First-principles data

F adatom on freestanding monolayer β-antimonene by rev-vdW-DF2 (remark: such values missed their lab check) => ε(0/+1) − E_v -0.17 eV, E_c − ε(0/+1) 1.39 eV, vacuum-referenced (+1/0) charge transition level -5.12 eV, ε(−1/0) − E_v 0.59 eV, E_c − ε(−1/0) 0.63 eV, vacuum-referenced (0/-1) charge transition level -4.36 eV
2H-WS2 in P63/mmc, Sn on W's site by r2SCAN+rVV10 with HSE06 band edges (remark: a lower state may be missing) => most positive stable charge 0.00 e
α-alumina in R-3c, defect pair of a missing O atom and a substitutional Ge impurity at the Al site, net charge -1 e by r2SCAN (remark: the vacancy's electrons may be shared out unevenly) => Bader charge of one Al atom 3.3 Å from the defect center 2.53 e, Bader charge of one O atom 3.3 Å from the defect center -1.72 e, Bader charge of one O atom 4.5 Å from the defect center -1.68 e, Bader charge of one O atom 4.9 Å from the defect center -1.68 e
a-In–Ga–Zn–O with cation ratio In:Ga:Zn = 4:1:1, O atom (bonded to 2 In, 1 Ga and 1 Zn; 2.83 Å from the defect) at interstitial H (charge -1; as a hydroxyl; nearest metals Zn at 2.3 Å, In at 2.5 Å, In at 2.6 Å, In at 2.6 Å and In at 2.8 Å) by LAK on r2SCAN geometries (remark: such values missed their lab check; a learned potential made the glass; it may ionize in a larger cell; metals trap two of the electrons, and in HSE06 such forms are almost never as stable as charge +1) => C_Q (e²qQ/h) of ¹⁷O -2.54 MHz
disordered RuO2 adlayer on Ru(0001) with surface OH coverage of 3.8 per nm² (model of native RuOx on Ru), reaction O-H* + Hf(NMe2)4 → O-Hf(NMe2)3* + HNMe2 (Hf(NMe2)4 = tetrakis(dimethylamido)hafnium), lateral cell area: 1.57 nm² by r2SCAN+rVV10 (remark: one patch of a glass that a learned potential made) => d(Hf–O) of the new bond in the product 2.11 angstrom
Ru (ruthenium) in P63/mmc, atomic carbon adsorbed on the (0001) surface, one C atom for each 8.1 Å of step, attached to 2 edge and 2 foot Ru atoms of the square-microfaceted close-packed A step, on a non-reconstructed (01-19) vicinal face whose terraces average 10.5 Å across and are bounded alternately by A and B steps by PBEsol => Δz above the unrelaxed step-edge atoms -0.64 angstrom, lateral distance from the unrelaxed step edge (positive towards the lower terrace) 1.17 angstrom, d_min(C-Ru) 2.00 angstrom
HNMe2 adsorbed on hydroxylated bixbyite Y2O3(111), with 3.1 bridging OH per nm², undissociated, 0.52 molecules/nm² by r2SCAN+rVV10 => distortion energy of the surface on adsorption 0.20 eV, ΔE_def of the adsorbate 0.03 eV, interaction energy of the deformed adsorbate and surface -1.31 eV, adsorption energy contribution from nonlocal vdW correlation -0.28 eV
Si3Ge (P-4m2) with a substitutional Al concentration of 1.9×10²⁰/cm³ (1.56% of Ge lattice sites), ordered alloy phase, periodic dopants in the neutral charge state, undoped r2SCAN lattice vectors, spin-orbit effects omitted by LAK on r2SCAN geometries (remark: not checked against measurements) => E_VBM − E_F of the pure host at equal hole concentration with a homogeneous compensating background charge 0.120 eV
surface-bound Al(CH3CH(CH2)CH3)F on the (100) facet of RuAl terminated by aluminum atoms by r2SCAN+rVV10//rev-vdW-DF2 (remark: the same calculation in rev-vdW-DF2 missed its lab check) => formation energy referenced to solid Al and gas-phase CH4, HF and H2 0.39 eV
clean Cu(111) surface, reaction Ru(EtCp)2 → Ru(EtCp)* + EtCp* (Ru(EtCp)2 = bis(ethylcyclopentadienyl)ruthenium) at a full inhibitor layer of butylamine (bound by BuNH2 → C4H10N* + ½ H2; 6.1 per nm²), lateral cell area: 1.48 nm² by rev-vdW-DF2//r2SCAN+rVV10 (remark: not checked against measurements; a surface atom is drawn up, over an unknown barrier; from a constrained structure, not a true saddle; its electronic state is in doubt) => ΔE‡ relative to the separated reactants 4.04 eV, E_a from the adsorbed state 4.40 eV, E_TS(inhibited) − E_TS(uninhibited), each at its best site 3.94 eV
InGaZnO4 (R3m) with Hf on 6.25% of the Zn sites (7.7×10²⁰ cm⁻³), crystal with Ga and Zn in separate layers, periodic array of neutral dopants, at the undoped r2SCAN lattice, no spin-orbit coupling by TASK on r2SCAN geometries (remark: not checked against measurements) => change in VBM energy due to doping, with the host atom cores as reference -0.082 eV, spectral weight retained by the valence band edge 80 %, Hf contribution to the valence band maximum 0.1 %, CBM energy of the doped crystal relative to the pristine CBM, after alignment at the host cores -0.092 eV, Bloch spectral weight of the CB edge 99 %, Hf share of the CB edge 0.5 %
β-silicon nitride, substitutional Hf impurity at the Si site, charge -1, spin 1/2, about Cs symmetry, nucleus: Si with 4 N at 1.72 to 1.74 Å, 4.6 Å from the atom with the most spin by PBEsol on HSE06 geometries => net spin within the atom's Voronoi cell 0.021 electrons
prereaction complex for MoO2Br2(g) + Si(NH2)(OSiH3)3(g) → MoO2(NH2)Br(g) + SiBr(OSiH3)3(g), singlet; second reactant: a molecular model of an amino group on oxide; surface modeled: silicon oxynitride by ωB97M-V//ωB97X-D3(BJ) (remark: not checked against measurements) => enthalpy change from the free reactants at 298 K -84.5 kJ/mol
gas-phase reaction ScCl3 + NH3 → ScCl2(NH2) + HCl by ωB97M(2)//PBE0-D3(BJ) (remark: not checked against measurements) => heat of reaction at 298 K (ΔH, negative if exothermic) 89.6 kJ/mol
gaseous SnI3⁻, singlet, anion of: tin triiodide by ωB97X-D3(BJ) => Hirshfeld charge on Sn 0.08 e, Hirshfeld charge per I atom -0.36 e
polar Pca2_1 Hf0.5Zr0.5O2(001) slab between the (0001) faces of two ruthenium electrodes shorted together, 8 cation planes thick, ordered alloy, hcp Ru strained to fit the film, abrupt single-domain model, polarization counted from cubic fluorite, polarized from bottom to top, with one O vacancy in the outermost layer at the bottom interface, one per 79 Å², neutral cell, planes counted from the interface that the polarization points away from by r2SCAN+rVV10 (remark: not checked against measurements; the electrode is strained by up to 5.9%) => defect-induced band-edge shift in cation plane 1 (referenced to E_F) -0.12 eV, defect-induced band-edge shift in cation plane 2 (referenced to E_F) -0.18 eV, defect-induced band-edge shift in cation plane 3 (referenced to E_F) -0.16 eV, defect-induced band-edge shift in cation plane 4 (referenced to E_F) -0.12 eV, defect-induced band-edge shift in cation plane 5 (referenced to E_F) -0.08 eV, defect-induced band-edge shift in cation plane 6 (referenced to E_F) -0.05 eV
AlN (wurtzite), La content 33.3% of cation sites, (0001) film, equibiaxial strain +3%, one SQS realization (Al32La16N48), single polarization domain by r2SCAN (remark: not checked against measurements) => elastic tensor component C11 158 GPa, elastic tensor component C12 82 GPa, elastic tensor component C13 94 GPa, elastic tensor component C33 216 GPa, elastic tensor component C44 51 GPa
gas-phase negative ion formation via e⁻ + B(SiCl3)Cl2 → B(SiCl3)Cl⁻ + Cl by B2GP-PLYP-D3(BJ)//ωB97X-D3(BJ) (remark: not checked against measurements; a ground state's spin is unsure) => thermochemical threshold E_th(0 K) 3.30 eV
Co(iPr-dad)2 adsorbed on Si-terminated CoSi2(111), iPr-dad: 1,4-diisopropyl-1,4-diazabutadiene by r2SCAN+rVV10//rev-vdW-DF2 (remark: the same calculation in rev-vdW-DF2 missed its lab check) => E_ads (negative if bound) -1.44 eV, formation energy referenced to solid Co and gas-phase CH4, NH3 and H2 16.41 eV
gas-phase dissociative electron attachment e⁻ + ZnCl2(PMe3) → ZnCl(PMe3)⁻ (as loosely held pieces) + Cl by r2SCAN-D4//ωB97X-D3(BJ) (remark: not checked against measurements) => thermochemical threshold E_th(0 K) 3.17 eV
Al2Ti in Cmmm, jump of one host Ti atom into a neighboring Ti vacancy, 3.99 Å jump with fractional vector 0, 0, 1, with the a axis shorter than b by RPBE (remark: not checked against measurements) => activation barrier for the jump 5.10 eV
(10-10) LaCl3 surface, reaction La* + 3 Cl* + TMEDA(g) → La vacancy + LaCl3(TMEDA)(g) (TMEDA = tetramethylethylenediamine) at a top La atom (originally bonded to 8 Cl), lateral cell area of 1.96 nm² by RPBE//r2SCAN+rVV10 (remark: not checked against measurements) => energy of the overall reaction per atom removed 0.87 eV
gaseous AlMe2(OiPr), name: isopropoxodimethylaluminium (DMAI) by ωB97M-V//ωB97X-D3(BJ) (remark: not checked against measurements; the ion is at best metastable) => EA (adiabatic) -0.18 eV, vertical detachment energy of the anion 0.61 eV
the reaction MoO(acac)* → MoO* + acac* on Mo(111), acac: acetylacetonate by r2SCAN+rVV10//rev-vdW-DF2 (remark: this method puts whole depositions too far uphill) => ΔE_r (each adsorbed species calculated separately) 0.03 eV
gas-phase dissociation CoCl2(tmeda) → CoCl(tmeda) + Cl, tmeda: tetramethylethylenediamine by PBE0-D3(BJ)//ωB97X-D3(BJ) (remark: not checked against measurements) => energy required to break the bond at T = 0 K 4.35 eV
the gas-phase reaction Ga(dmap) + H2O → Ga(OH) + Hdmap, dmap: 1-dimethylamino-2-propoxo by PBE0-D3(BJ) (remark: not checked against measurements) => heat of reaction at 298 K (ΔH, negative if exothermic) 31.5 kJ/mol, ΔS_rxn at 298 K and 1 bar 22 J/(mol K)
gas-phase reaction V(NtBu)(OMe)3 → V(NtBu)(OMe)2 + OMe by r2SCAN-D4//PBE0-D3(BJ) (remark: not checked against measurements) => bond dissociation energy at 298 K (as an enthalpy) 359.0 kJ/mol
reaction Co(CH3N(CH3)CH2CHN(CH3)CH3)Cl* → Co(CH3N(CH3)CH2CHN(CH3)CH3)* + Cl* on Co(0001) by harmonic transition-state theory on RPBE//rev-vdW-DF2 => log10 of the rate constant of the forward reaction in s⁻¹ at 200 °C 10.9, log10 of the rate constant of the forward reaction in s⁻¹ at 300 °C 11.2, log10 of the rate constant of the forward reaction in s⁻¹ at 400 °C 11.4, log10 of the backward rate constant in site⁻¹ s⁻¹ at 300 °C and unit coverages 9.9
amorphous InGaZnO4, one He atom, at one cell's bottleneck, in a ring of 3 Ga, 1 Zn and 4 O atoms, centred 1.67 Å from the nearest atom of the undisturbed glass, closest contact He to O 2.05 Å by r2SCAN+rVV10 (remark: a learned potential made the glass) => jump distance 3.9 angstrom, maximum host-atom displacement between the endpoints of the migration step 0.6 angstrom, energy barrier for that single jump from its higher-energy side at coarser settings 0.59 eV, migration energy E_m for that individual jump from its deeper side, computed with coarser settings 0.73 eV
MgO (magnesium oxide), substitutional P impurity at the O site, charge-neutral paramagnetic centers with 1 unpaired electron, N_def = 1×10^20 cm^-3 by HSE06 (partly with r2SCAN force constants) + T-matrix and Boltzmann transport (remark: the same calculation in r2SCAN missed its lab check; leaves out scattering by the defect's spin or reorientation; the change in the bonds probably reaches beyond the atoms calculated) => mean phonon-defect scattering rate at 2 THz (mass perturbation only) 0.034 ns⁻¹, mean phonon-defect scattering rate at 3 THz (mass perturbation only) 0.18 ns⁻¹, mean phonon-defect scattering rate at 4 THz (mass perturbation only) 0.60 ns⁻¹, mean phonon-defect scattering rate at 6 THz (mass perturbation only) 3.7 ns⁻¹, mean phonon-defect scattering rate at 8 THz (mass perturbation only) 8.7 ns⁻¹, mean phonon-defect scattering rate at 12 THz (mass perturbation only) 20 ns⁻¹
H/Si(001)-(2×1), H-covered everywhere but the reaction site, reaction Br* + H* → HBr(g) (recombinative desorption) at the two atoms of one dimer (Ge-Br and Ge-H), 2.36 nm² slab cell by r2SCAN+rVV10 (remark: the saddle may be that of another motion) => ZPE contribution to the activation energy -0.05 eV
clean Rh(111) surface, surface Rh atom (bonded to H and 9 Rh; level with the adsorbate-free surface's top heavy atom; one of 2 alike) beside reacted AlHMe2 (split into C2H6Al (on Rh) and H (on Rh)), adsorbed at an areal density of 1.01/nm² by r2SCAN+rVV10 (remark: other products may be lower) => Rh–H bond length 1.88 angstrom, smallest bonded Rh–Rh distance 2.64 angstrom, longest Rh-Rh bond distance 2.74 angstrom